GeO8P2Pb (C2/c) was studied in r²SCAN, where its lattice parameter a equals 16.52 Å, its b equals 5.065 Å and its unit-cell parameter c equals 7.981 Å. A (100) slab of CaHfIr (P4/nmm) (thickness t = 9.0 Å) was studied in HSE06, where its computed energy band gap equals 0.0 eV. The (110) surface of MnFe4Al3 (P4/mmm) (7.9 Å film) was studied in PBEsol, where its average nearest-neighbor distance ⟨dNN⟩ equals 2.411 Å, its film thickness t from the outermost nuclear positions equals 6.647 Å and its shortest interatomic contact equals 2.298 Å. Neutral antisite Ti on the Sc sublattice in O6ScTi2V (R3) (supercell of 40 atoms) was studied in LDA (remark: doubtful), where its D(E) averaged from about 0.4 eV below to about 0.4 eV above EF equals 0.451 states/eV per atom, its DOS spin polarization near EF equals -14.54 %, its total spin magnetic moment of the cell equals 6.944 Bohr magnetons and its maximum atom-resolved spin moment equals 2.312 Bohr magnetons. Ag substituting for Zn (site 3 of 3) in La2CuZn4Ga3 (C222) (1 in 12) was studied in PBEsol, where its D(E) averaged from about 0.4 eV below to about 0.4 eV above EF equals 0.458 states/eV per atom. A Te-on-Cl substitution in rhombohedral yttrium oxide chloride (1/8 substitution) was studied in DD-RSH-CAM, where its computed largest energy gap near the Fermi level equals 2.894 eV, its computed occupied-unoccupied gap equals 0.000 eV and its total spin magnetic moment of the cell equals 1 Bohr magnetons. A Cu-on-Ag substitution in AgBiCaSr (F-43m) (1/8 substitution) was studied in r²SCAN, where its computed occupied-unoccupied gap equals 0.115 eV. Within HSE06, a two-dimensional crystal of Bi2Ge2Se5 (P-3m1) (2-layer) is found to have an E_vac − E_VBM of 5.6 eV. Within r²SCAN, Cu2NbNi9 (P4/mmm) is found to have a lattice parameter a of 3.567 Å and a unit-cell parameter c of 10.53 Å. Within LDA, a neutral Nb vacancy in Ag2LiNbSe4 (P-42m) (vs. pure elements, 32 atoms/cell) (remark: doubtful: it includes the strain energy of another functional's geometry) is found to have an E_f of 5.4 eV. A Mo-on-Ta substitution in wolframite-type scandium orthotantalate (P2/c) (1/4 substitution) was studied in SCAN, where its total spin magnetic moment of the cell equals 1 Bohr magnetons and its maximum atom-resolved spin moment equals 0.810 Bohr magnetons. Within vdW-DF-cx, the (110) surface of TiPdNiGa (F-43m) (8.5 Å film) (remark: doubtful: it includes the strain energy of another functional's geometry) is found to have a surface energy γ of 1.9 J m⁻². Within PBEsol, the (110) surface of NbAu4Ag (P4/mmm) (8.1 Å film) is found to have a work function Φ of 4.8 eV. AgLa2Si2 (C2/m) was studied in PET-OMAD-S (machine-learned potential), where its Voigt–Reuss–Hill shear modulus equals 41.24 GPa, its polycrystalline Young's modulus (Hill) equals 102.7 GPa, its ν (Hill average) equals 0.245, its polycrystalline longitudinal sound velocity equals 4.382 km/s, its shear sound speed (polycrystalline) equals 2.546 km/s and its Debye temperature from elastic constants equals 295.4 K. magnesium monoxide (MgO) was studied in LDA, where its computed largest energy gap near the Fermi level equals 4.812 eV and its computed occupied-unoccupied gap equals 4.812 eV. Experiment gives it a band gap of 7.8 eV (rock-salt, approximate). Cu2HfS3 (P21/m) was studied in SevenNet-l3i5 (machine-learned potential), where its E_f equals -0.9 eV atom⁻¹. A Ti-on-Cd substitution in stannite-type copper cadmium tin sulphide (1/4 substitution) was studied in BEEF-vdW (remark: doubtful), where its total spin magnetic moment of the cell equals 0.295 Bohr magnetons and its maximum atom-resolved spin moment equals 0.178 Bohr magnetons. Within r²SCAN+rVV10, a neutral Rh-on-Ir antisite in IrRh2Ni5 (I4/mmm) (32-atom cell, from the pure elements) is found to have an E_f of 0.0 eV. A (11-20) slab of Cd2CsP2Rb (P-3m1) (thickness t = 8.8 Å) was studied in HISS, where its computed energy band gap equals 1.8 eV. AgCaS3Y (P21/m) was studied in r²SCAN, where its E_f equals -1.8 eV atom⁻¹. Within HSE06, neutral antisite Hf on the Ir sublattice (12-fold site) in HfIr6Si4 (P-6m2) (vs. pure elements, 33 atoms/cell) (remark: doubtful: it includes the strain energy of another functional's geometry) is found to have an E_f of 2.1 eV. A (100) slab of CuPd4Sn (C2/m) (thickness t = 9.0 Å) was studied in PBEsol, where its surface energy γ equals 1.4 J m⁻². Within r²SCAN, Cd7Se8Y (P4/mmm) (distant dopant pair) is found to have a D(E) averaged from about 0.4 eV below to about 0.4 eV above EF of 0.129 states/eV per atom. Within r²SCAN, a Ni-on-Ag substitution (site 2 of 3) in Ag5Cu4 (C2/m) (1/20 substitution) is found to have a ΔE_sub of 0.6 eV. BaFeO8S2 (P-3) was studied in revPBE0 (remark: doubtful), where its computed largest energy gap near the Fermi level equals 4.812 eV. Within MACE-MPA-0 (machine-learned potential), a neutral Ca vacancy (6-fold site) in Ca2GeRhSn (C2/m) (vs. pure elements, 30 atoms/cell) is found to have an E_f of 2.2 eV. Within optB88-vdW, a (110) thin film of IrScYZn (~10 Å thick, outermost Sc replaced by Hf) is found to have a D(E) averaged from about 0.2 eV below to about 0.2 eV above EF of 0.697 states/eV per atom. Rh4Sb3Sr2Y (P-4m2) was studied in MS0, where its D(E) averaged from about 0.4 eV below to about 0.4 eV above EF equals 0.628 states/eV per atom. Within HISS+SOC, a (110) slab of Li2NaSb (Fm-3m) (thickness t = 7.2 Å) is found to have an E_vac − E_CBM of 3.1 eV. Within r²SCAN+D3(BJ), GaN4ScY2 (C2/m) is found to have a volume per atom of 12 A^3/atom. Within HSE12s, a Ga-on-Al substitution (site 1 of 3) in Al5Ti (C2/m) (1/30 substitution) is found to have a D(E) averaged from about 0.4 eV below to about 0.4 eV above EF of 0.481 states/eV per atom. BrCl6Co2Cu2I (P1) was studied in LDA, where its D(E) averaged from about 0.4 eV below to about 0.4 eV above EF equals 0.763 states/eV per atom, its DOS spin polarization near EF equals -35.54 % and its maximum atom-resolved spin moment equals 2.455 Bohr magnetons.